Computed values

niobium tin selenide NbSnSe4, sheet | r2SCAN meta-GGA | lattice constant a 3.664 Å | lattice constant b 6.756 Å | mean distance to the nearest neighbour 2.631 Å | height between the outermost atoms 3.102 Å | shortest distance from Sn to its first shell of neighbours 2.723 Å | longest distance from Sn to its first shell of neighbours 2.773 Å